We ran VASP (PBE) on P in Si(001) under −2% strain exposed to H at Δμ_H = −0.5 eV and found that its surface energy is 0.778 J/m², its clearing potential is -0.929 eV, its mean surface stress is 0.666 N/m, its distance to a phase boundary is 0.41 eV and its segregation energy is -0.890 eV.